According to GGA-PBEsol, ordered Ge0.25Sn0.25Si0.5O2 (space group P3) (remark: doubtful: it includes the strain energy of another functional's geometry) has an energy of mixing from GeSi3O8 and GeSn3O8 in the P3 structure of 1.108 meV/atom.